First-principles data

Task: estimate the SCAN result for SrCoO6At (P312) (remark: doubtful: it includes the strain energy of another functional's geometry).
Answer: formation enthalpy -1.5 eV per atom

Task: estimate the DFT-PBEsol result for Nb2MnSi2 (P4/mbm) (remark: not the ground state).
Answer: formation enthalpy -0.6 eV per atom

Q: What does N12 give for AlB2N3 (P63/mcm, No. 193) (remark: doubtful: it includes the strain energy of another functional's geometry)?
A: The formation enthalpy is -1.0 eV per atom.

Q: What does DFT-PBEsol give for Sn5Te6 (C2/m, No. 12)?
A: The formation enthalpy is -0.2 eV per atom.

Q: What does DFT-r2SCAN give for LaScPd5PtSi (Cm, No. 8)?
A: The formation enthalpy is -0.9 eV per atom.

Task: estimate the PBEsol+D3(BJ) result for BiSb2As5Te6 (Pm, No. 6) (remark: doubtful: it includes the strain energy of another functional's geometry).
Answer: formation enthalpy 0.0 eV per atom

Task: estimate the DFT-HSE06 result for ScZrSnC (P63mc, No. 186) (remark: doubtful: it includes the strain energy of another functional's geometry).
Answer: formation enthalpy -0.9 eV per atom

Task: estimate the r2SCAN+D3(BJ) result for Nb9Te4Se2 (C2/m, No. 12).
Answer: formation enthalpy -0.5 eV per atom

Q: What does optPBE-vdW give for Ti4TaRu3Cu2 (R3m, No. 160) (remark: doubtful: it includes the strain energy of another functional's geometry)?
A: The formation enthalpy is -0.4 eV per atom.

Q: What does TM give for SnHgS2 (P-1, No. 2) (remark: doubtful: it includes the strain energy of another functional's geometry)?
A: The formation enthalpy is -0.3 eV per atom.

Task: estimate the DFT-PBEsol result for Mn2SnPb3 (Fmm2, No. 42).
Answer: formation enthalpy 0.2 eV per atom

Task: estimate the DFT (LDA) result for WVO4 (P-421m, No. 113) (remark: doubtful: it includes the strain energy of another functional's geometry).
Answer: formation enthalpy -2.6 eV per atom

Task: estimate the DFT-r2SCAN result for MgLaPd (P-62m, No. 189).
Answer: formation enthalpy -0.7 eV per atom

Q: What does MACE-MPA-0 (machine-learned potential) give for Li3PS2O2 (Fmm2, No. 42) (remark: doubtful: it relaxed to a cell whose proportions differ from the given one's by over 8%)?
A: The formation enthalpy is -1.6 eV per atom.

Q: What does DFT (LDA) give for Pb3SnSe4 (P4/mmm, No. 123) (remark: doubtful: it includes the strain energy of another functional's geometry)?
A: The formation enthalpy is -0.5 eV per atom.

Q: What does DFT-HSE06 give for Ba3Pt4Sn4 (I-43m, No. 217)?
A: The formation enthalpy is -0.8 eV per atom.

Q: What does PBEsol+D3 give for Cd2HgSSe2 (I-4m2, No. 119)?
A: The formation enthalpy is -0.5 eV per atom.

Q: What does MACE-MPA-0 (machine-learned potential) give for Hg3ZnSe2Te2 (R3m, No. 160)?
A: The formation enthalpy is -0.3 eV per atom.

Task: estimate the MACE-MPA-0 (machine-learned potential) result for In3Ga2Sb5 (I-4m2, No. 119).
Answer: formation enthalpy -0.1 eV per atom

Task: estimate the DFT-r2SCAN result for Pt4Se3S (P-1, No. 2).
Answer: formation enthalpy -0.4 eV per atom

Task: estimate the optB86b-vdW result for RhPt2Al3 (P4/mmm, No. 123) (remark: doubtful: it includes the strain energy of another functional's geometry).
Answer: formation enthalpy -1.0 eV per atom

Task: estimate the PET-OMAD-S (machine-learned potential) result for Pt2Cu (R-3m, No. 166).
Answer: formation enthalpy -0.1 eV per atom

Task: estimate the DFT-r2SCAN result for MgCo5Ga4 (P4/mmm, No. 123).
Answer: formation enthalpy -0.1 eV per atom

Task: estimate the SOGGA result for TaPt3Ni (C2/c) (remark: doubtful: it includes the strain energy of another functional's geometry).
Answer: formation enthalpy -0.5 eV per atom

Task: estimate the PET-MAD-S 1.6 (machine-learned potential) result for CuAgAl2S3Te (P1, No. 1).
Answer: formation enthalpy -0.8 eV per atom

Task: estimate the BLYP result for Mg4Au3Cu (R-3m) (remark: doubtful: it includes the strain energy of another functional's geometry).
Answer: formation enthalpy -0.6 eV per atom

Task: estimate the PET-OMAD-S (machine-learned potential) result for Sc10SbAs7Se2 (Pm, No. 6).
Answer: formation enthalpy -1.5 eV per atom

Q: What does DFT-PBEsol give for CsAu2As (Cmcm)?
A: The formation enthalpy is -0.3 eV per atom.

Task: estimate the DFT (LDA) result for tetragonal Heusler FeRh2Sn (remark: doubtful: it includes the strain energy of another functional's geometry).
Answer: formation enthalpy -0.2 eV per atom

Q: What does r2SCAN+SOC give for In2GaP2Sb (Cm, No. 8) (remark: doubtful: it includes the strain energy of another functional's geometry)?
A: The formation enthalpy is -0.3 eV per atom.

Task: estimate the PET-MAD-S 1.6 (machine-learned potential) result for HfGa2-type TiAl2.
Answer: formation enthalpy -0.5 eV per atom

Q: What does DFT-HSE06 give for VIr2Zn (P4/mmm) (remark: doubtful: it includes the strain energy of another functional's geometry)?
A: The formation enthalpy is -0.5 eV per atom.